{"formula": "calcite-type scandium borate", "case": "at 4.5 GPa", "xc": "DFT (PBEsol)", "remark": "without LO-TO splitting", "highest-frequency Γ mode without LO–TO splitting [cm-1]": 1236}